| Formula | Space group | Case | Theory | Remark | γ_surf [J m-2] |
|---|---|---|---|---|---|
| ZnMg4Se5 | No. 160 | (11-20) face, thickness t = 8.3 Å | DFT (PBEsol) | - | 0.46 |
| AcLi2BS4 | No. 121 | (1 0 0) face, thickness t = 6.3 Å | PET-MAD-S 1.6 (machine-learned potential) | - | 0.73 |
| MoTa3 | No. 11 | (0 1 0) face, thickness t = 9.2 Å | DFT-LDA | doubtful: it includes the strain energy of another functional's geometry | 2.79 |
| Pd3Hf5 | No. 123 | (1 1 0) face, thickness t = 4.6 Å | r²SCAN+SOC | doubtful: it includes the strain energy of another functional's geometry | 1.85 |
| PdCoCaGe2 | No. 119 | (1 0 0) face, thickness t = 4.1 Å | PET-OMat-S (machine-learned potential) | - | 1.00 |
| NiPtCo2 | No. 139 | (1 0 0) face, thickness t = 7.2 Å | r²SCAN+rVV10 | doubtful: it includes the strain energy of another functional's geometry | 2.67 |
| TiAuAl | F-43m | (110) surface, 10.7 Å film | r²SCAN+SOC | doubtful: it includes the strain energy of another functional's geometry | 1.97 |
| Hf2N | P-3m1 | (10-10) surface, 8.3 Å film | r2SCAN meta-GGA | - | 2.79 |
| CrV4 | No. 166 | (10-11) face, thickness t = 13.8 Å | DFT (PBEsol) | - | 3.15 |
| Sn2AuPtSr | No. 129 | (1 0 0) face, thickness t = 4.7 Å | DFT (PBEsol) | - | 0.75 |
| chalcopyrite AgInSe2 | I-42d | (110) surface, 4.3 Å film | SCAN | doubtful: it includes the strain energy of another functional's geometry | 0.31 |
| lanthanum lutetium oxide | No. 194 | (11-20) face, thickness t = 7.6 Å | SevenNet-l3i5 (machine-learned potential) | - | 0.94 |
| RhIrMnHf | No. 216 | (1 1 0) face, thickness t = 4.4 Å | DFT-LDA | doubtful: it includes the strain energy of another functional's geometry | 2.48 |
| AlB2-type uranium diboride | - | (10-11) face, thickness t = 11.0 Å | r2SCAN meta-GGA | - | 2.67 |
| Ga2Pt2Ca | No. 139 | (1 0 0) face, thickness t = 6.1 Å | MS-B86bl | doubtful: it includes the strain energy of another functional's geometry | 1.03 |
| CaP4 | P21/c | (010) surface, 7.7 Å film | DFT-LDA | doubtful: it includes the strain energy of another functional's geometry | 0.96 |